[r2SCAN] L10 AgAu (space group P4/mmm): B0 = 128 GPa
[r2SCAN] IrPt3 (space group P4/nmm) (remark: metallic, and in good metals electrons carry most of the heat): B/G = 3.40, longitudinal wave speed cL = 4.37 km/s, shear sound velocity = 2.01 km/s, average speed of sound = 2.26 km/s, ΘD = 273 K, minimum lattice contribution to the thermal conductivity = 0.77 W m⁻¹ K⁻¹
[r2SCAN+U] Cu2InCrO4 (space group No. 164): shear modulus G = 50.0 GPa, Young's modulus E = 135 GPa, Poisson ratio (ν) = 0.35, calculated density = 6.04 g/cm³, bulk modulus = 146 GPa, elastic anisotropy index Aᵁ = 2.5
[r2SCAN] Pa2Pu3ZrN6 (space group No. 12): magnetic moment at the Pa site = 0.08 Bohr magnetons, magnetic moment at the Zr site = -0.05 Bohr magnetons
[r2SCAN] CsH2PO2 (space group No. 62): principal EFG component Vzz at the Cs site = 3.75 ×10²¹ V/m², electric field gradient asymmetry η at the cesium nucleus = 0.64, absolute value of eQV_zz/h at the cesium nucleus = 0.311 MHz, highest Cs NQR frequency = 0.064 MHz, principal EFG component Vzz at the P site = -2.24 ×10²¹ V/m², electric field gradient asymmetry η at the phosphorus nucleus = 0.32
[r2SCAN] MgCd3(SeO3)4 (space group P-1): shear modulus G = 24.5 GPa, Young's modulus E = 63.0 GPa, Poisson ratio (ν) = 0.29, calculated density = 4.90 g/cm³, bulk modulus = 48.4 GPa, elastic anisotropy index Aᵁ = 0.26
[HSE06] rutile-type MgH2: computed minimum direct band gap = 5.78 eV, computed SOC-corrected band gap = 4.85 eV
[r2SCAN] Ta3W (space group Pm-3n): Im ε_inter at ħω = 0.5 eV = 120, Im ε_inter at ħω = 0.75 eV = 51, Im ε_inter at ħω = 1 eV = 47, Im ε_inter at ħω = 1.25 eV = 44, Im ε_inter at ħω = 1.5 eV = 36, Im ε_inter at ħω = 2 eV = 26